{"compound": "Au3 Cu7", "space_group": "C2/m, monoclinic", "method": "r2SCAN meta-GGA", "density of states within about 0.2 eV of the Fermi level [states/eV per atom]": 0.266, "shear modulus (Hill average) [GPa]": 45.33, "Young's modulus (Hill average) [GPa]": 124.3, "Poisson's ratio (Hill average)": 0.371, "longitudinal speed of sound in a polycrystal [km/s]": 4.139, "transverse speed of sound in a polycrystal [km/s]": 1.877}
{"compound": "Hg2 U1", "space_group": "P6/mmm, hexagonal", "system": "under biaxial strain of +3.6% in the (0001) plane", "method": "HSE06 hybrid DFT", "density of states within about 0.2 eV of the Fermi level [states/eV per atom]": 0.390, "spin polarisation near the Fermi level [%]": 7.73, "largest spin moment on one atom [μB]": 2.789, "energy relative to the unstrained cell [meV/atom]": 23.82, "mean in-plane stress, positive in tension [GPa]": 4.269}